According to r²SCAN + spin-orbit coupling, p-type transport in ordered CuIn0.5Al0.5S2 (#121) (remark: The undoped crystal's own electrons and holes change the coefficient by 10 μV/K or more up to 10¹⁸ per cm³ at 900 K, and the second set's often at heavier doping and lower temperature too. Those values hang on the gap, and on giving electrons and holes the same relaxation time. r2SCAN usually makes a gap too narrow. HSE06 gives these bands a gap of 1.75 eV) has a highest power factor over relaxation time (with a coefficient of at least 100 microvolt per K, 300 K) of 13 ×10¹⁰ W/(m K² s).

According to r²SCAN + spin-orbit coupling, holes in C3H4LiN7O (P-1) has a highest power factor over relaxation time (300 K) of 12 ×10¹⁰ W/(m K² s), a highest power factor over relaxation time (600 K) of 16 ×10¹⁰ W/(m K² s) and a highest power factor over relaxation time (900 K) of 18 ×10¹⁰ W/(m K² s).

At the r²SCAN + spin-orbit coupling level, mobile electrons in AgGaSiO4 (#82) shows a highest power factor over relaxation time (300 K) of 2.6 ×10¹⁰ W/(m K² s), a highest power factor over relaxation time (600 K) of 7.3 ×10¹⁰ W/(m K² s) and a highest power factor over relaxation time (900 K) of 13 ×10¹⁰ W/(m K² s).

According to HSE06 + spin-orbit coupling, mobile electrons in Ga5As3S3 (#25) has a highest power factor over relaxation time (300 K) of 3.5 ×10¹⁰ W/(m K² s), a highest power factor over relaxation time (600 K) of 12 ×10¹⁰ W/(m K² s) and a highest power factor over relaxation time (900 K) of 26 ×10¹⁰ W/(m K² s).

At the HSE06 + spin-orbit coupling level, mobile electrons in Ba5Sb4 (#64) shows a highest power factor over relaxation time (300 K) of 23 ×10¹⁰ W/(m K² s), a highest power factor over relaxation time (600 K) of 33 ×10¹⁰ W/(m K² s) and a highest power factor over relaxation time (900 K) of 36 ×10¹⁰ W/(m K² s).

According to r²SCAN + spin-orbit coupling, p-type transport in Mg8ZnN6 (#193) has a highest power factor over relaxation time (300 K) of 19 ×10¹⁰ W/(m K² s), a highest power factor over relaxation time (600 K) of 36 ×10¹⁰ W/(m K² s) and a highest power factor over relaxation time (900 K) of 48 ×10¹⁰ W/(m K² s).

According to HSE06 + spin-orbit coupling, electrons in Cu2ZrSeS2 (C2/m) has a highest power factor over relaxation time (300 K) of 5.9 ×10¹⁰ W/(m K² s), a highest power factor over relaxation time (600 K) of 15 ×10¹⁰ W/(m K² s) and a highest power factor over relaxation time (900 K) of 22 ×10¹⁰ W/(m K² s).

According to HSE06 + spin-orbit coupling, mobile electrons in SrNb8O14 (#55) has a highest power factor over relaxation time (300 K) of 5.7 ×10¹⁰ W/(m K² s), a highest power factor over relaxation time (600 K) of 14 ×10¹⁰ W/(m K² s) and a highest power factor over relaxation time (900 K) of 22 ×10¹⁰ W/(m K² s).

At the HSE06 + spin-orbit coupling level, p-type transport in triclinic hilgardite (Ca2B5O9Cl·H2O) (#1) shows a highest power factor over relaxation time (300 K) of 12 ×10¹⁰ W/(m K² s), a highest power factor over relaxation time (600 K) of 14 ×10¹⁰ W/(m K² s) and a highest power factor over relaxation time (900 K) of 12 ×10¹⁰ W/(m K² s).

According to r²SCAN + spin-orbit coupling, p-type transport in Ba4Zr3O10 (#139) has a highest power factor over relaxation time (300 K) of 19 ×10¹⁰ W/(m K² s), a highest power factor over relaxation time (600 K) of 30 ×10¹⁰ W/(m K² s) and a highest power factor over relaxation time (900 K) of 37 ×10¹⁰ W/(m K² s).

At the r²SCAN + spin-orbit coupling level, p-type transport in NbSb2 (#12) (remark: The undoped crystal's own electrons and holes change the coefficient by 10 μV/K or more up to 10²⁰ per cm³ at 300 K, up to 10²¹ at 600 K and up to 10²¹ at 900 K, and the second set's often at heavier doping and lower temperature too. Those values, of which some even have their sign reversed, hang on the overlap, and on giving electrons and holes the same relaxation time. HSE06 gives these bands no gap) shows a highest power factor over relaxation time (300 K) of 3.7 ×10¹⁰ W/(m K² s), a highest power factor over relaxation time (600 K) of 11 ×10¹⁰ W/(m K² s) and a highest power factor over relaxation time (900 K) of 15 ×10¹⁰ W/(m K² s).

At the r²SCAN + spin-orbit coupling level, mobile electrons in Te3SeO8 (#2) shows a highest power factor over relaxation time (300 K) of 6.0 ×10¹⁰ W/(m K² s), a highest power factor over relaxation time (600 K) of 13 ×10¹⁰ W/(m K² s) and a highest power factor over relaxation time (900 K) of 16 ×10¹⁰ W/(m K² s).

According to r²SCAN + spin-orbit coupling, p-type transport in NaCl-type HoAs (remark: The undoped crystal's own electrons and holes change the coefficient by 10 μV/K or more up to 10²⁰ per cm³ at 300 K, up to 10²¹ at 600 K and up to 10²¹ at 900 K, and the second set's often at heavier doping and lower temperature too. Those values, of which some even have their sign reversed, hang on the overlap, and on giving electrons and holes the same relaxation time. r2SCAN can close a real gap. In the DFT code and without spin-orbit coupling, HSE06 gives these bands no gap) has a highest power factor over relaxation time (300 K) of 0.92 ×10¹⁰ W/(m K² s), a highest power factor over relaxation time (600 K) of 3.4 ×10¹⁰ W/(m K² s) and a highest power factor over relaxation time (900 K) of 6.8 ×10¹⁰ W/(m K² s).

According to r²SCAN + spin-orbit coupling, p-type transport in MgTiNi2Sb2 (#122) (remark: The undoped crystal's own electrons and holes change the coefficient by 10 μV/K or more up to 10¹⁹ per cm³ at 600 K and up to 10²⁰ at 900 K, and the second set's often at heavier doping and lower temperature too. Those values hang on the gap, and on giving electrons and holes the same relaxation time. HSE06 gives these bands a gap of 0.54 eV) has a highest power factor over relaxation time (300 K) of 14 ×10¹⁰ W/(m K² s), a highest power factor over relaxation time (600 K) of 45 ×10¹⁰ W/(m K² s) and a highest power factor over relaxation time (900 K) of 76 ×10¹⁰ W/(m K² s).

According to HSE06 + spin-orbit coupling, p-type transport in BiPtSbO6 (#163) has a highest power factor over relaxation time (300 K) of 16 ×10¹⁰ W/(m K² s), a highest power factor over relaxation time (600 K) of 25 ×10¹⁰ W/(m K² s) and a highest power factor over relaxation time (900 K) of 29 ×10¹⁰ W/(m K² s).

At the HSE06 + spin-orbit coupling level, p-type transport in ordered MgSe0.75S0.25 (#31) shows a highest power factor over relaxation time (300 K) of 7.4 ×10¹⁰ W/(m K² s), a highest power factor over relaxation time (600 K) of 17 ×10¹⁰ W/(m K² s) and a highest power factor over relaxation time (900 K) of 25 ×10¹⁰ W/(m K² s).